Calculated properties

formula; space group; system; theory; remark; result
low-cristobalite SiO₂(101) with 4.9 F per nm²; -; etch step (*O)3SiF + CF3(g) → (*O)2SiF• + *OCF3 (CF3• breaking the Si-O back bond, from the O side), 1.63 nm² supercell; rev-vdW-DF2//r²SCAN+rVV10; "r2SCAN+rVV10 missed its lab check on barriers; semilocal DFT tends to lower or remove radicals' barriers"; "forward activation barrier starting from the adsorbed reactant 3.01 eV; transition-state energy relative to the separated reactants 2.86 eV; overall activation energy, taken as the largest climb from any state to a later one 3.01 eV"
two-quintuple-layer α-In₂Se₃ slab (tetrahedral sides adjoining the van der Waals gap) during interlayer slip from AcBbA-BcCaB to AcBbA-CaAbC; -; compressed along the stacking direction at 8 GPa, stacking written bottom first, anions in caps; rev-vdW-DF2; "not checked against measurements; a layer's own planes slip at some shifts, so it may keep its form only by symmetry; the stacking is a saddle in r2SCAN+rVV10 once the layers' own planes may shear"; "lattice parameter fixed to that of the isolated monolayer 4.057 Å; change in the vacuum-to-vacuum electric potential difference, top minus bottom 19.2 mV; switchable 2D polarization (half the absolute change in out-of-plane dipole moment per unit area) 0.085 pC/m"
GeSi3; P-4m2; interstitial As, an ordered alloy; DFT-HSE06; "a lower state may be missing; a charge may not be stable; this method missed its lab check"; "trap level E_t − E_v (+/0) 0.47 eV; trap depth E_c − E_t (+/0) 0.46 eV; trap level E_t − E_v (0/-) 0.59 eV; trap depth E_c − E_t (0/-) 0.33 eV"
bare h-La₂O₃(0001) slab; -; reaction La* + Hacac(g) → La(acac)* + H* (on O) at a top La atom (originally bonded to 6 O), 1.20 nm² supercell; ωB97M-V//r²SCAN+rVV10; not checked against measurements; reaction energy of the ligand's uptake -2.03 eV
tricarbonyl(2,3-dimethylbutadiene)ruthenium adsorbed on bare β-Mo2N(001); -; coverage 0.69 per nm², intact; rev-vdW-DF2; "the same calculation in r2SCAN+rVV10 missed its lab check; partly dissociated, with a bond stretched by over 18%; the surface is metastable, as it has a lower form"; ΔE_ads (negative means binding) -3.47 eV
reaction cyclo[C(CH(CH3)2)CHCH2C(CH3)CHCH]* → cymene* + H* on Ru(10-11); -; cymene: p-cymene; r²SCAN+rVV10//rev-vdW-DF2; "the same calculation in rev-vdW-DF2 missed its lab check; the saddle is mainly another motion than the bond's breaking"; barrier height from the adsorbed reactant to the transition state 0.39 eV
a-TiO₂ (4.1 OH/nm²); -; reaction HfCpCl3 → Hf(C5H5)Cl2* + Cl* (HfCpCl3 = trichloro(cyclopentadienyl)hafnium), 1.46 nm² surface unit cell, gas-phase pressure of 10 Pa; transition-state theory on HSE06-D3(BJ)//r²SCAN+rVV10; "r2SCAN+rVV10 missed its lab check on sticking probabilities; one patch of a glass that a learned potential made; the saddle may be that of another motion"; log10[k(250 °C)/s⁻¹] for the adsorbed precursor state reacting 9.1
H₃PO₄-induced Al–O bond scission in Al(OH)₂(H₂O)-OSi(OH)₃ (a cluster representing aluminum silicate) in water; -; 1 M etchant, 3 more waters treated explicitly, bond from the metal to the incoming group forms first; r²SCAN-D4/SMD//B3LYP-D4; "this method missed its lab check; includes the metal's uptake of water; the metal may hold too few waters; forms with a further bridge, which can be much lower, were left out"; "G_rel of the reactant complex (RC) at 25 °C, with the infinitely separated reactants set to zero -27.7 kJ/mol; G_rel of the 1st TS (forming Al–O bond, 25 °C, zero at separated reactants) -4.7 kJ/mol; relative Gibbs energy of intermediate 1 (bond intact, new group other than H2O on the metal center, 25 °C, separated reactants = 0) -14.0 kJ/mol; ΔG(TS2, 2 H transfers) vs. separated reactants at 25 °C -18.0 kJ/mol; relative Gibbs energy ΔG of INT2 (bond uncleaved, incoming non-water group bound to the metal, 25 °C, separated reactants as zero) -50.2 kJ/mol; free energy of the third transition state (2 hydrogen transfers) relative to the isolated reactants at 25 °C -21.6 kJ/mol"
gas-phase reaction TaF2 → TaF + F; -; -; ωB97M(2)//PBE0-D3(BJ); "a ground state's spin is unsure; spin-orbit coupling is treated only roughly"; bond dissociation energy at 298 K (as an enthalpy) 652.1 kJ/mol
amorphous In-Zn-O with In:Zn = 1:1; -; 36 Zn atoms, quenched sample no. 1, free of defects; DFT-r2SCAN; "not checked against measurements; a learned potential made the glass"; "mean Zn 1s core-level binding-energy shift in the initial-state approximation for the 33 sites bonded to 4 O, with respect to the mean of all Zn sites 0.00 eV; mean Zn 1s core-level binding-energy shift in the initial-state approximation for the 3 sites bonded to 5 O, with respect to the mean of all Zn sites -0.04 eV"
brookite TiO2 with 1 Sn for Ti in 8 formula units; -; stress-free, space group P1; HSE06 on r²SCAN+rVV10 geometries; "not checked against measurements; the brookite cell's phonons weren't tested"; theoretical energy gap 4.07 eV
bare Cu(111); -; "Cl atom (in ClH2Si; bonded to Si) of the adsorbed product of the step SiH2Cl2 → SiH2Cl* + Cl*, coverage 1.14 per nm²"; r²SCAN ΔSCF on r²SCAN+rVV10 geometries; "not checked against measurements; the product may have lower forms"; "ΔE_B(Cl 2p3/2) relative to Si-bonded Cl in SiH₂Cl₂ gas with the surface's pre-adsorption work function added -2.73 eV; Cl 2p3/2 binding-energy shift excluding final-state relaxation, relative to Cl bound to Si in gaseous SiH₂Cl₂ and aligned to the vacuum level by adding the adsorbate-free work function 0.14 eV; Cl 2p3/2 final-state shift (screening part only) vs. Si-bonded Cl in SiH₂Cl₂(g), after adding the adsorbate-free surface work function -2.87 eV"
an O vacancy holding one H in amorphous InGaZnO4 (cooled at 270 K/ps); -; mean over sites, Fermi level at the conduction band minimum, against ½O2 and ½H2; HISS; "a learned potential made the glass; not checked against measurements; some of its traps are shallow in r2SCAN, and may ionise in a larger cell"; formation energy of the defect in the -1 charge state 4.38 eV
bare Ru(0001) versus methylated amorphous SiO₂ (a model of SiOCH), with 2.8 Si-CH₃ and 1.4 OH per nm²; -; "initial uptake of tricarbonyl(trimethylenemethane)ruthenium after the inhibitor benzaldehyde (100 Pa; a layer with a one-molecule gap in each cell wherever it stays), precursor pressure of 10 Pa"; transition-state theory on r²SCAN+rVV10 (no better than guessing on published processes); "this method missed its lab check on sticking probabilities; first steps on ideal surfaces, not a film's selectivity; one patch of a glass that a learned potential made; the limits are for a further step that takes 1 s or no time; the slab may have a lower form; this approach missed its lab check on selectivity; uptake on Ru(0001) may be too high; uptake on SiOCH is rough"; "lower bound on the base-10 logarithm of the uptake rate on Ru(0001) relative to SiOCH at 250 °C 8.1; lower bound on the base-10 logarithm of the uptake rate on Ru(0001) relative to SiOCH at 350 °C 6.7; upper bound on log10 of the uptake-rate ratio, Ru(0001) to SiOCH, at 250 °C 9.5; upper bound on log10 of the uptake-rate ratio, Ru(0001) to SiOCH, at 350 °C 10.0"
S substitution for Si at the (114)[11̄0] symmetric tilt GB in C11b-type WSi₂; -; solute at the most compressed Si site of the GB, 1 atom per 0.82 nm²; DFT-r2SCAN; not checked against measurements; segregation energy from substitutional solution in the WSi₂ bulk (negative when the solute is bound) -0.57 eV
α-PbO₂-structured TiO₂ with 4 In_Ti and 4 Sb_Ti substitutions in 8 formula units; -; lowest-energy arrangement identified, zero stress, space group P2/c; r²SCAN+rVV10; "not checked against measurements; the α-PbO2-type cell's phonons weren't tested"; "lattice constant along the shortest axis 4.806 Å; intermediate lattice parameter 5.222 Å; maximum lattice parameter 5.747 Å; V_cell/Z 36.02 Å^3; maximum displacement d_max from ideal sites 0.17 Å"
rhodium metal; Fm3̄m; random substitution of rhodium by phosphorus, 5.8 defects per 100 lattice sites; DFT-PBEsol; -; "calculated density 12.2 g/cm³; ΔV/V_0 vs. the defect-free crystal with equal site count (uncertainty ≥ 0.5 percentage points) -0.4 %"
hydroxylated monoclinic HfO2(-111), with 2.3 terminal OH, 2.3 bridging OH and 2.3 H2O per nm²; -; reaction O-H* + SiMe3(NMe2) → O-SiMe3* + HNMe2 (first ligand exchange), 1.31 nm² cell; r²SCAN+rVV10; "this method missed its lab check on barriers; a higher saddle may lie on the way; a lower path may exist; the by-product is still bonded"; reverse activation energy relative to the adsorbed products 0.14 eV
an extra Mg atom in amorphous Si2N2O; -; charge 0, mean over cells' lowest sites; DFT-r2SCAN; "not checked against measurements; a learned potential made the glass; the guest binds to a flaw of the glass in some cells; the glass settled further in some cells"; "E_sol vs. bulk Mg -0.98 eV; solution energy referenced to the isolated Mg atom -2.69 eV"
4H-SiC; P63mc; Rh on C's site, on the 2a site with 4 Si neighbours at a mean 1.89 Å, in the growth that favours it most, with chemical potentials relative to the elements of -1.1 eV for Rh and 0 eV for C; r²SCAN with HSE06 band edges; "not converged with the cell's size; not checked against measurements"; "defect formation energy of the +1 charge state for E_F at the valence band edge 3.08 eV; defect formation energy of the -1 charge state for E_F at the valence band edge 8.30 eV"
Sb substituting for Si at the coincidence interface of tetragonal MoSi2(110) with Si-terminated 3C-SiC(111); -; A = 0.71 nm² per solute, coincidence lattice of 4:9 surface meshes, azimuthal rotation 0.1°, SiC strained by -2% and -2.3%; RPBE; "the same calculation in r2SCAN missed its lab check; an idealized interface, with no sites tried inside the SiC; includes a transfer of charge that parted faces wouldn't have"; Rice-Wang embrittlement energy per solute atom, signed negative for embrittlers and positive for cohesion enhancers, solute ending up on the SiC fracture surface -2.71 eV
cyclo[CH(SiH2)CHCHCHCH] adsorbed on Si-terminated C49-TiSi2(021) (axes a < c < b); -; -; rev-vdW-DF2; -; longest C–C bond in the adsorbed species 1.57 Å
T-phase (P42/nmc) ZrO₂ (110) film with 4 layers of metal ions and vacuum on both sides; -; indices w.r.t. 3.6×3.6×5.2 Å cell, O swapped for 2 F on both sides, 2× per side per 26 Å²; PBEsol on r²SCAN+rVV10 geometries; not checked against measurements; polymorph energy of the bulk from which the slab was cut, measured from the monoclinic (P21/c) bulk 78.7 meV per cation
otherwise H-covered Si(001)-2×1, with its top three layers of Ge; -; reaction Cl* + H* → HCl(g) (recombinative desorption) with one atom from each of two neighbouring top atoms that aren't dimerised (GeH-Cl and GeH-H), 2.36 nm² supercell; RPBE//r²SCAN+rVV10; "r2SCAN+rVV10 missed its lab check on barriers; a lower path may exist"; "barrier height 1.64 eV; reverse activation energy from the adsorbed products 1.54 eV"
silicon; -; complex formed by interstitial hydrogen and a substitutional palladium dopant, charge 0, spin 1/2, about C1 symmetry, nucleus: Si with 4 Si at 2.35 to 2.37 Å, 5.89 Å from the atom with the most spin; PBEsol on HSE06 geometries; the isotropic part lacks core polarization; "²⁹Si isotropic hyperfine coupling constant -14.1 MHz; anisotropic part b of the silicon-29 hyperfine interaction (where A∥ = a + 2b) -3.13 MHz"
[Cr(H₂O)₆]^3+ + C₆H₄O₂^2- = [Cr(C₆H₄O₂)(H₂O)₄]^+ + 2 H₂O (aqueous); -; ligand, in any protonation state: catecholate; LC-ωPBE-D3(BJ)/SMD//B3LYP-D4 with no outer waters; "the same calculation in ωB97M-V/SMD missed its lab check; the method's mean absolute error on like measurements is 8.8 log units"; log10 of the stability constant at 25 °C 47.2
interstitial Se atom inside a free-standing 2H-WSe₂ monolayer at +2% biaxial strain; -; -; DFT-HSE06; "the same atoms are lower as another defect; not checked against measurements"; binding energy of the free neutral atom to the sheet (positive if bound) -2.67 eV
isolated Hf adatom on Co(0001); -; -; RPBE; -; "minimum adatom–Co distance at the TS of the lowest-barrier hop 2.33 Å; adatom z coordinate at the saddle point of the easiest hop, with the clean surface's topmost atom at z = 0 1.85 Å; Bader charge at the saddle point of the lowest-barrier hop 0.96 e; absolute Hirshfeld spin moment of the adatom at the saddle point of the easiest hop 0.61 Bohr magnetons"
interstitial molecular O₂ in amorphous In-Ga-Zn-O with In:Ga:Zn of 4:2:3; -; site next to a void, relaxing at q = 0 to triplet O₂ with one O–In bond of 2.58 Å and no metal bond on the other O; DFT-HSE06; "a learned potential made the glass; not checked against measurements, and a related check on crystals missed; one site in one model"; "trap depth E_c − E_t (0/2-) 0.77 eV; trap depth E_c − E_t (0/-) 0.88 eV; trap depth E_c − E_t (-/2-) 0.67 eV"
free-standing (001) slab of antipolar orthorhombic (Pbca) Hf₀.₅Zr₀.₅O₂ with 8 cation layers; -; clean slab, Hf and Zr on alternating planes, indexed to a 10.0 × 5.2 × 5.1 Å bulk cell; r²SCAN+rVV10; not checked against measurements; "avg. bond length of surface O (CN = 2) 2.00 Å; mean Bader charge of 2-coordinate oxygen at the surface -1.26 e; avg. bond length of surface O (CN = 3) 2.13 Å; mean Bader charge of 3-coordinate oxygen at the surface -1.32 e; avg. bond length of surface O (CN = 4) 2.24 Å; mean Bader charge of 4-coordinate oxygen at the surface -1.36 e"
amorphous Si3N4 with 4.3 NH2 and 4.3 NH per nm²; -; full inhibitor layer of 1-octanethiol (bound by OctSH + NH2* → C8H17S* + NH3), 1.16 nm² cell, 3.4 molecules per nm²; r²SCAN+rVV10; "this method missed its lab check on layers' densities and losses; one patch of a glass that a learned potential made; the slab has a lower form; this layer may not form"; "average reaction energy per molecule -0.49 eV; reaction energy for reinstating the most weakly bound molecule in the layer -0.50 eV"
HfRhSn; P-62m; r2SCAN structure; DFT-r2SCAN; -; "Sharvin conductance per unit area through the (0001) plane 0.494 ×10¹⁵ S/m²; Sharvin conductance per unit area through the (101̄0) plane 0.0670 ×10¹⁵ S/m²; Sharvin conductance per unit area through the (112̄0) plane 0.0659 ×10¹⁵ S/m²; Sharvin conductance per unit area through the (101̄1) plane 0.430 ×10¹⁵ S/m²"